Computed values

formula	symmetry	case	theory	remark	result
TaNb2Mo5	I4/mmm	neutral H interstitial, 32-atom cell, from the pure elements	vdW-DF2	doubtful: it includes the strain energy of another functional's geometry	formation energy 0.59 eV
CdAs2	I4122, #98	tungsten-for-cadmium substitution (WCd), 1/8 substitution	MS-PBEl	doubtful: the moment doesn't fit the electron count, so bands are partly filled on this k-mesh	net spin moment of the cell 1.851 μB; largest spin moment on one atom 1.184 μB
Al2InTlRh8Sc4	I4/mmm, #139	-	PET-OMAD-S (machine-learned potential)	-	transverse speed of sound in a polycrystal 2.839 km/s; elastic Debye temperature 379.4 K
Al3B2As5	I-4m2, #119	neutral vacancy on the aluminum sublattice (VAl) (site 1 of 2), 50 atoms per supercell, pure elements as reference	r²SCAN+D3(BJ)	doubtful: it includes the strain energy of another functional's geometry	formation energy 2.84 eV
Ir8Pd	I4/mmm	(001) surface, 7.7 Å film	PET-MAD-S 1.6 (machine-learned potential)	-	surface energy 2.86 J/m²
A15 IrCr3	-	gallium-for-iridium substitution (GaIr), 1/8 substitution	DFT-HSE06	doubtful: the cells may differ in a second way, such as a distortion that only some of them made, so their differences needn't come from the stated change	substitution energy -0.32 eV
Co3PdNi2	P4/mmm	-	DFT-HSE06	-	density of states within about 0.2 eV of the Fermi level 0.511 states/eV per atom; spin polarisation near the Fermi level -57.44 %; largest spin moment on one atom 2.210 μB
CuNi2Co(100) surface	I4/mmm, #139	d_slab = 3.5 Å	DFT-r2SCAN	-	work function 4.79 eV
Cr4TaTi	F-43m, #216	scandium-for-titanium substitution (ScTi), 1/4 substitution	TM	-	substitution energy 0.76 eV
Ca2InBi5	I4/mmm	neutral In-on-Bi antisite (next to 8 Bi and 4 Ca), 32-atom cell	TM	-	density of states within about 0.4 eV of the Fermi level 0.495 states/eV per atom
SbAsTe3	C2/m, #12	lead-for-antimony substitution (PbSb), 1/6 substitution	PET-OMat-S (machine-learned potential)	doubtful: it includes the strain energy of another functional's geometry	substitution energy -0.34 eV
ScBaP	P4/nmm, #129	-	DFT-HSE06	-	density of states within about 0.2 eV of the Fermi level 0.518 states/eV per atom